Calculated properties

amorphous In-Ga-O with In:Ga = 2:1, O atom (bonded to 2 In and 1 Ga; 3.24 Å from the defect) at an O vacancy (charge +2; the missing O was bonded to 2 In and 1 Ga; nearest metals In at 2.0 Å, In at 2.1 Å, Ga at 2.4 Å, In at 2.9 Å and Ga at 3.4 Å); DFT-r2SCAN (remark: not checked against measurements; a learned potential made the glass; includes a lasting rearrangement of the glass; without the cell's charged background, about 0.2 eV higher per unit of positive charge; with the core hole its sign may differ); initial-state O 1s core-level binding energy shift relative to the O average in the defect-free film: -0.35 eV; O 1s BE shift (initial state only, same atom, defective minus pristine): -0.15 eV
amorphous Ga-Zn-O with Ga:Zn = 5:1, O atom (bonded to 3 Ga and 1 Zn; 3.06 Å from the defect) at an O vacancy with one H 3.9 Å away (charge -1; as H on metal; the missing O was bonded to 2 Ga and 2 Zn; the metals nearest to the vacant site are Ga at 1.4 Å, Ga at 1.7 Å, Ga at 2.1 Å, Ga at 3.0 Å and Ga at 3.6 Å); DFT-r2SCAN (remark: not checked against measurements; a learned potential made the glass; metals trap two of the electrons; without the cell's charged background, about 0.2 eV higher per unit of positive charge; with the core hole its sign may differ); initial-state O 1s core-level binding energy shift relative to the O average in the defect-free film: 0.50 eV; O 1s BE shift (initial state only, same atom, defective minus pristine): -0.30 eV
amorphous Ga-Zn-O with Ga:Zn = 2:1, O atom (bonded to 2 Ga; to 2 Ga and 1 Zn without the defect; 1.68 Å from the defect) at interstitial H (charge +1; as a hydroxyl; nearest metals Ga at 2.3 Å, Ga at 2.4 Å, Ga at 2.6 Å, Ga at 3.3 Å and Ga at 3.3 Å); DFT-r2SCAN (remark: not checked against measurements; a learned potential made the glass; without the cell's charged background, about 0.2 eV higher per unit of positive charge; with the core hole its sign may differ); initial-state O 1s core-level binding energy shift relative to the O average in the defect-free film: -0.56 eV; O 1s BE shift (initial state only, same atom, defective minus pristine): -0.19 eV
amorphous-phase InGaZnO4, O atom (bonded to 2 In and 2 Zn; 3.44 Å from the defect) at interstitial H (charge +1; as a hydroxyl; nearest metals Zn at 2.6 Å, In at 2.6 Å, Ga at 2.6 Å, In at 2.7 Å and Zn at 2.8 Å); DFT-r2SCAN (remark: not checked against measurements; a learned potential made the glass; includes a lasting rearrangement of the glass; without the cell's charged background, about 0.2 eV higher per unit of positive charge; with the core hole its sign may differ); initial-state O 1s core-level binding energy shift relative to the O average in the defect-free film: 0.17 eV; O 1s BE shift (initial state only, same atom, defective minus pristine): -0.08 eV
amorphous In-Ga-Zn oxide (In:Ga:Zn = 2:1:3), O atom (bonded to 1 In, 1 Ga and 2 Zn; 3.01 Å from the defect) at interstitial H (charge +1; as a hydroxyl; nearest metals In at 2.4 Å, Zn at 2.4 Å, Zn at 2.5 Å, Zn at 2.6 Å and Zn at 2.7 Å); DFT-r2SCAN (remark: not checked against measurements; a learned potential made the glass; without the cell's charged background, about 0.2 eV higher per unit of positive charge; with the core hole its sign may differ); initial-state O 1s core-level binding energy shift relative to the O average in the defect-free film: 0.56 eV; O 1s BE shift (initial state only, same atom, defective minus pristine): 0.11 eV
amorphous indium gallium zinc oxide with an atomic ratio of In:Ga:Zn = 1:4:1, O atom (bonded to 1 In, 1 Ga and 1 Zn; 3.74 Å from the defect) at an O vacancy with one H 2.6 Å away (charge -1; as H on metal; the missing O was bonded to 1 In and 2 Ga; the metals nearest to the vacant site are Ga at 1.4 Å, In at 1.9 Å, Ga at 2.1 Å, Zn at 3.1 Å and Ga at 3.4 Å); DFT-r2SCAN (remark: not checked against measurements; a learned potential made the glass; metals trap two of the electrons, and in HSE06 such forms are almost never as stable as charge +1; without the cell's charged background, about 0.2 eV higher per unit of positive charge; with the core hole its sign may differ); initial-state O 1s core-level binding energy shift relative to the O average in the defect-free film: -0.71 eV; O 1s BE shift (initial state only, same atom, defective minus pristine): -0.22 eV
amorphous-phase Ga2O3, O atom (bonded to 3 Ga; 3.91 Å from the defect) at an O vacancy (charge +2; the missing O was bonded to 3 Ga; nearest metals Ga at 1.9 Å, Ga at 2.2 Å, Ga at 2.9 Å, Ga at 3.0 Å and Ga at 3.2 Å); DFT-r2SCAN (remark: not checked against measurements; a learned potential made the glass; includes a lasting rearrangement of the glass; without the cell's charged background, about 0.2 eV higher per unit of positive charge; with the core hole its sign may differ); initial-state O 1s core-level binding energy shift relative to the O average in the defect-free film: 0.25 eV; O 1s BE shift (initial state only, same atom, defective minus pristine): 0.34 eV